We ran DFT-r2SCAN on CuPt3Ba4 (Pmm2) and found that its absorption cross section per particle volume (C_abs/V) for a small sphere immersed in water, 400 to 700 nm is 15 μm²/μm³ and its absorption cross section per particle volume (C_abs/V) for a small sphere immersed in water, 700 to 1350 nm is 6.2 μm²/μm³.